First-principles data

With RPBE, we obtain for a single Mo adatom on Al-substituted Co(0001) (Al in 1/4 of the top layer) (remark: the added element's arrangement is assumed) a distance to the nearest Co atom (at its lowest site) of 2.23 Å, a height above the clean surface's outermost atom (at its lowest site) of 1.38 Å, a Bader charge (at its lowest site) of 0.30 e and a magnitude of its Hirshfeld spin moment (at its lowest site) of 0.55 μB.